We ran TM on CoPS (space group Pmn21) and found that its mean atomic volume is 13 A^3/atom.
When Nb4Rh4Sn3Sb (space group P-43m) (-0.5% biaxial strain in the (111) plane) is calculated with r2SCAN, the mean atomic volume is 19 A^3/atom.
We ran r2SCAN on Y3SeS2F3 (space group R32) and found that its mean atomic volume is 17 A^3/atom.
When RbP3 (space group I4/mcm) is calculated with BEEF-vdW, the ΔH_f is 0.0 eV/atom.
When AlLaPt (space group P4/nmm) is calculated with MACE-MPA-0 (machine-learned potential), the bulk modulus K is 83 GPa.
When unstrained GaSb (F-43m) is measured, the band gap is 0.67 eV (direct). We ran HISS on zinc-blende GaSb (space group F-43m) (+1.2% shear strain between [001] and [110]) and found that its computed minimum direct energy gap is 1.095 eV.
When Ga2Al5P4Sb3 (space group R3m) is calculated with HSE06, the computed band-gap energy is 0.5 eV.
We ran LDA on NaGaSiO4 (space group I-4) and found that its electron effective mass m* is 0.45 m0.
When Lu2O2S (space group P-3m1) is calculated with PBEsol (remark: without LO-TO splitting), the highest Γ-point phonon frequency is 479 1/cm.
When CdZn2SeTe2 (space group P2) is calculated with optB88-vdW, the computed band-gap energy is 0.0 eV.
We ran PBEsol+SOC on MnPd2PtO6 (space group Cmmm) and found that its N(E) within ~0.2 eV of E_F is 0.405 states/eV per atom, its maximum atom-resolved spin moment is 4.065 μB and its largest orbital moment magnitude on any atom is 0.015 μB.
When KPdO6Br (space group P312) is calculated with LDA, the minimum optical phonon frequency ω_min at the Γ point (imaginary modes negative) is 117.8 1/cm, the direction-averaged optical dielectric constant is 5.135 and the long-wavelength index of refraction (isotropic average) is 2.266.